{"compound": "Ta3N5", "space_group": "Cmcm, no. 63", "system": "As interstitial (As_i)", "method": "DFT-HSE06", "remark": "a lower state may be missing; this method missed its lab check", "transition level above valence band (+3/+1) [eV]": 1.76, "transition level below conduction band (+3/+1) [eV]": 0.51, "transition level above valence band (+1/-1) [eV]": 2.14, "transition level below conduction band (+1/-1) [eV]": 0.13}
{"compound": "hexagonal La2O3", "space_group": "P-3m1", "system": "Hf on La's site, in its lowest form at each charge", "method": "DFT-r2SCAN", "remark": "not checked against measurements", "transition level above valence band (+1/-1) [eV]": 4.08, "pressure coefficient of the transition level's height above the valence band (+1/-1) [meV/GPa]": -4, "pressure coefficient of the transition level's depth below the conduction band (+1/-1) [meV/GPa]": 6}
{"compound": "baddeleyite-type HfO2", "system": "S-for-O substitution (SO), 3-coordinate O site, mean O–Hf bond length 2.08 Å, spin-only moments 0 μB (charge +4) and 1 μB (charge +3), charge +3 in a higher-lying local minimum", "method": "DFT-HSE06", "remark": "it has rearranged away from the named sites; the same atoms are lower as another defect; one charge is never the lowest (negative U)", "transition level above valence band (+4/+3) [eV]": 2.09, "transition level below conduction band (+4/+3) [eV]": 3.63}
{"compound": "alpha-quartz SiO2", "space_group": "P3221, no. 154", "system": "Ir-for-Si substitution (IrSi), overall spin moment 3 μB when the defect charge is 0, 2 μB when it is -1, metastable arrangement when it is -1", "method": "DD-r2SCAN", "transition level above valence band (0/-1) [eV]": 5.89, "transition level below conduction band (0/-1) [eV]": 4.69}
{"compound": "C", "space_group": "Fd-3m", "system": "Ni on C's site", "method": "DFT-HSE06", "remark": "less sure for a partly filled d or f shell; the host's gap may be too narrow; this method missed its lab check", "transition level above valence band (+1/0) [eV]": 1.51, "transition level below conduction band (+1/0) [eV]": 3.79, "transition level above valence band (0/-1) [eV]": 2.42, "transition level below conduction band (0/-1) [eV]": 2.88, "transition level above valence band (-1/-2) [eV]": 4.73, "transition level below conduction band (-1/-2) [eV]": 0.57, "experimental value": "C (diamond, Fd-3m): defect level above the valence band 3 eV (for Ni, substitutional Ni, 0/- transition (acceptor), photo-EPR)"}
{"compound": "argutite (GeO2)", "system": "In-for-Ge substitution (InGe)", "method": "DD-RSH-CAM", "remark": "the host's gap may be too wide; this method missed its lab check", "transition level above valence band (0/-1) [eV]": 1.41, "transition level below conduction band (0/-1) [eV]": 3.83}
{"compound": "ferroelectric orthorhombic ZrO2", "system": "Ce-for-Zr substitution (CeZr)", "method": "DFT-HSE06", "remark": "less sure for a partly filled d or f shell; the host's gap may be too narrow; not checked against measurements", "transition level above valence band (0/-1) [eV]": 3.40, "transition level below conduction band (0/-1) [eV]": 2.12}
{"compound": "O interstitial in amorphous InGaZnO4", "system": "peroxide site, bond lengths at q = 0: O(1)–Ga 1.88 Å, O(1)–Zn 1.98 Å, O(2)–Zn 2.02 Å, O(2)–In 2.45 Å", "method": "DFT-HSE06", "remark": "a learned potential made the glass; not checked against measurements, and a related check on crystals missed; one site in one model; includes a lasting rearrangement of the glass", "transition level above valence band (0/-2) [eV]": 1.39}
{"compound": "complex of Re_Mo and a nearby H adatom in unsupported monolayer 2H-MoTe2", "method": "rev-vdW-DF2", "remark": "the same atoms are lower as another defect; such values missed their lab check", "transition level above valence band (0/-1) [eV]": 1.03, "transition level below conduction band (0/-1) [eV]": 0.08, "transition level relative to the vacuum level (0/-1) [eV]": -4.05}
{"compound": "β-Si3N4", "space_group": "P63/m", "system": "vacancy of N, in its lowest form at each charge", "method": "DFT-HSE06", "remark": "not checked against measurements", "transition level above valence band (+1/0) [eV]": 2.85, "pressure coefficient of the transition level's height above the valence band (+1/0) [meV/GPa]": 5, "pressure coefficient of the transition level's depth below the conduction band (+1/0) [meV/GPa]": 9}
{"compound": "anatase TiO2", "space_group": "I41/amd, no. 141", "system": "pair made of a Mg-for-Ti substitution and a N-for-O substitution (MgTi–NO), most stable geometry for each charge state", "method": "DFT-HSE06", "remark": "the pair may not be bound; not checked against measurements", "transition level above valence band (0/-3) [eV]": 2.46, "pressure coefficient of the transition level's height above the valence band (0/-3) [meV/GPa]": -11, "pressure coefficient of the transition level's depth below the conduction band (0/-3) [meV/GPa]": 10}
{"compound": "4H-SiC", "system": "interstitial Si (Si_i), total magnetization (μB): 1 for q = +1, 0 for q = 0", "method": "DFT-r2SCAN", "remark": "a lower state was found; one charge is never the lowest (negative U); this method missed its lab check", "transition level above valence band (+1/0) [eV]": 1.46, "transition level below conduction band (+1/0) [eV]": 1.15}
{"compound": "zinc-blende BP", "system": "O-for-P substitution (OP)", "method": "DFT-HSE06", "remark": "this method missed its lab check", "transition level above valence band (+1/0) [eV]": 0.76, "transition level below conduction band (+1/0) [eV]": 1.20, "transition level above valence band (0/-1) [eV]": 1.82, "transition level below conduction band (0/-1) [eV]": 0.14}
{"compound": "Ge_Ga in free-standing monolayer GaSe", "method": "rev-vdW-DF2", "remark": "such values missed their lab check", "transition level above valence band (+1/0) [eV]": 1.21, "transition level below conduction band (+1/0) [eV]": 0.65, "transition level relative to the vacuum level (+1/0) [eV]": -4.80, "transition level above valence band (0/-1) [eV]": 1.71, "transition level below conduction band (0/-1) [eV]": 0.16, "transition level relative to the vacuum level (0/-1) [eV]": -4.31}
{"compound": "complex of Fe_Mo and a nearby H adatom in unsupported monolayer 2H-MoS2", "method": "dielectric-dependent range-separated hybrid r2SCAN", "remark": "such values missed their lab check", "transition level above valence band (+2/+1) [eV]": -0.10, "transition level below conduction band (+2/+1) [eV]": 2.85, "transition level relative to the vacuum level (+2/+1) [eV]": -6.76, "transition level above valence band (+1/0) [eV]": 0.74, "transition level below conduction band (+1/0) [eV]": 2.01, "transition level relative to the vacuum level (+1/0) [eV]": -5.91}
{"compound": "α-Ga2O3", "space_group": "R-3c, no. 167", "system": "Ge-for-Ga substitution (GeGa)", "method": "r2SCAN with HSE06 band edges + a hydrogenic model with r2SCAN's band mass", "remark": "the host's gap may be too narrow; this method missed its lab check", "transition level above valence band (+1/0) [eV]": 4.62, "transition level below conduction band (+1/0) [eV]": 0.02, "experimental value": "Ga2O3 (β, C2/m): defect level below the conduction band 17.5 meV, or 0.0175 eV (for Ge, donor), defect level below the conduction band 30 meV (for Ge, donor, low donor concentration limit, approximate, temperature-dependent Hall effect)"}
{"compound": "2H-WSe2", "space_group": "P63/mmc", "system": "Sc on W's site", "method": "r2SCAN+rVV10 with HSE06 band edges", "remark": "less sure for a partly filled d or f shell; a charge may not be stable; this method missed its lab check", "transition level above valence band (-2/-3) [eV]": 1.42, "transition level below conduction band (-2/-3) [eV]": 0.09}
{"compound": "monoclinic As2Se3", "space_group": "P21/c", "system": "Sn on Se's site, on the 4e site with 2 As neighbours at a mean 2.41 Å", "method": "DD-RSH-CAM", "transition level above valence band (+2/0) [eV]": 0.85, "transition level below conduction band (+2/0) [eV]": 1.34}
{"compound": "monolayer puckered GeSe (free-standing) containing N_Se", "method": "rev-vdW-DF2", "remark": "a carrier spreads over the cell; such values missed their lab check", "transition level above valence band (0/-1) [eV]": 0.32, "transition level below conduction band (0/-1) [eV]": 0.87, "transition level relative to the vacuum level (0/-1) [eV]": -4.39}
{"compound": "hafnon (HfSiO4)", "system": "H interstitial (H_i), most stable geometry for each charge state", "method": "DD-r2SCAN", "remark": "not checked against measurements", "transition level above valence band (+1/-1) [eV]": 5.57, "pressure coefficient of the transition level's height above the valence band (+1/-1) [meV/GPa]": 3, "pressure coefficient of the transition level's depth below the conduction band (+1/-1) [meV/GPa]": 21}
{"compound": "h-BN", "space_group": "P63/mmc", "system": "interstitial Mo", "method": "DFT-HSE06", "remark": "a lower state may be missing; less sure for a partly filled d or f shell; a charge may not be stable; the host's gap may be too narrow; this method missed its lab check", "transition level above valence band (0/-2) [eV]": 5.49, "transition level below conduction band (0/-2) [eV]": 0.02}
{"compound": "an extra Sn atom in amorphous SiO2", "system": "mean over cells' lowest sites", "method": "DD-PBE0 on r2SCAN geometries", "remark": "not checked against measurements; a learned potential made the glass", "transition level above valence band (+2/+1) [eV]": 5.04, "transition level above valence band (+1/0) [eV]": 6.41}
{"compound": "zinc-blende AlAs", "system": "Si interstitial (Si_i)", "method": "r2SCAN with HSE06 band edges", "remark": "a lower state may be missing; a charge may not be stable; an unsure finite-size correction; the guest may have taken a host atom's site", "transition level above valence band (+4/+2) [eV]": 0.11, "transition level below conduction band (+4/+2) [eV]": 1.97}
{"compound": "wurtzite AlN", "space_group": "P63mc", "system": "C on Al's site", "method": "r2SCAN with HSE06 band edges", "remark": "the host's gap may be too narrow; this method missed its lab check", "transition level above valence band (+1/0) [eV]": 3.87, "transition level below conduction band (+1/0) [eV]": 1.73, "transition level above valence band (0/-1) [eV]": 4.11, "transition level below conduction band (0/-1) [eV]": 1.49}
{"compound": "GeAsSe", "space_group": "Pnna, no. 52", "system": "P interstitial (P_i)", "method": "G₀W₀@r2SCAN + r2SCAN+rVV10 relaxation energies", "remark": "a lower state may be missing; not converged with the cell's size; not checked against measurements", "transition level above valence band (0/-1) [eV]": 1.15}
{"compound": "alpha-Al2O3", "space_group": "R-3c", "system": "interstitial Rh, net spin 1 μB at charge +2 and 2 μB at charge +1", "method": "DFT-r2SCAN", "remark": "this method missed its lab check", "transition level above valence band (+2/+1) [eV]": 3.15, "transition level below conduction band (+2/+1) [eV]": 4.00}
{"compound": "ZnTe", "space_group": "F-43m, no. 216", "system": "C interstitial (C_i)", "method": "G₀W₀@r2SCAN + r2SCAN+rVV10 relaxation energies", "remark": "a lower state may be missing; spin-orbit coupling matters here, and is left out; not converged with the cell's size; not checked against measurements", "transition level above valence band (-1/-2) [eV]": 2.15}
{"compound": "α-SnO", "space_group": "P4/nmm", "system": "interstitial N", "method": "r2SCAN+rVV10 with HSE06 band edges + a hydrogenic model with r2SCAN's band mass", "remark": "an unsure finite-size correction; a lower state may be missing; this method missed its lab check", "transition level above valence band (0/-1) [eV]": 0.11, "transition level below conduction band (0/-1) [eV]": 0.16}
{"compound": "zinc-blende Si0.5Ge0.5", "space_group": "F-43m, no. 216", "system": "pair made of a vacant Si site and the F interstitial (Va_Si–F_i), ordered-alloy cell, N↑ − N↓ equivalent to 1 μB with defect charge 0 and 2 μB with defect charge -1", "method": "DD-r2SCAN", "remark": "the same atoms are lower as another defect; the spin is unsure", "transition level above valence band (0/-1) [eV]": 0.56, "transition level below conduction band (0/-1) [eV]": 0.54}
{"compound": "hexagonal CdS", "system": "P-for-Cd substitution (PCd)", "method": "DD-RSH-CAM", "transition level above valence band (+3/+1) [eV]": 1.28, "transition level below conduction band (+3/+1) [eV]": 1.53}
{"compound": "bixbyite In2O3", "system": "F interstitial (F_i)", "method": "DFT-HSE06", "remark": "a lower state may be missing; the host's gap may be too narrow; this method missed its lab check", "transition level above valence band (0/-1) [eV]": 0.85, "transition level below conduction band (0/-1) [eV]": 1.75}
{"compound": "ordered In0.125Al0.875N", "space_group": "Cm, no. 8", "system": "Ta-for-In substitution (TaIn), atomically ordered alloy", "method": "G₀W₀@r2SCAN + r2SCAN relaxation energies", "remark": "spin-orbit coupling matters here, and is left out; less sure for a partly filled d or f shell; the host's gap may be too narrow; not converged with the cell's size; not checked against measurements", "transition level above valence band (+2/+1) [eV]": 3.64}